Simulation summary

Q: What does detailed balance with unit sticking on optB88-vdW//rev-vdW-DF2 give for AlF adsorbed on Al/Rh-terminated RhAl(110) (remark: the same calculation in rev-vdW-DF2 missed its lab check on binding energies)?
A: The log10 of the desorption rate constant in s⁻¹ at 200 °C is -13.4, the log10 of the desorption rate constant in s⁻¹ at 300 °C is -8.4 and the log10 of the desorption rate constant in s⁻¹ at 400 °C is -4.9.

Q: What does detailed balance with unit sticking on r2SCAN+rVV10//rev-vdW-DF2 give for W(110) with adsorbed C6H6 (remark: the same calculation in rev-vdW-DF2 missed its lab check on binding energies)?
A: The log10 of the desorption rate constant in s⁻¹ at 200 °C is -14.9, the log10 of the desorption rate constant in s⁻¹ at 300 °C is -9.3 and the log10 of the desorption rate constant in s⁻¹ at 400 °C is -5.5.

Task: estimate the detailed balance with unit sticking on r2SCAN+rVV10//rev-vdW-DF2 result for Mo(CH2CHCH2)Cp(CO)2 adsorbed on Mo(110) (remark: the same calculation in rev-vdW-DF2 missed its lab check on binding energies).
Answer: log10 of the desorption rate constant in s⁻¹ at 200 °C -41.9, log10 of the desorption rate constant in s⁻¹ at 300 °C -31.0 and log10 of the desorption rate constant in s⁻¹ at 400 °C -23.4

Task: estimate the detailed balance with unit sticking on RPBE//rev-vdW-DF2 result for SiH3N(CH3)2* on mixed Ru/Si-terminated RuSi(110) (CsCl structure) (remark: the same calculation in rev-vdW-DF2 missed its lab check on binding energies).
Answer: log10 of the desorption rate constant in s⁻¹ at 200 °C 9.9, log10 of the desorption rate constant in s⁻¹ at 300 °C 11.5 and log10 of the desorption rate constant in s⁻¹ at 400 °C 12.5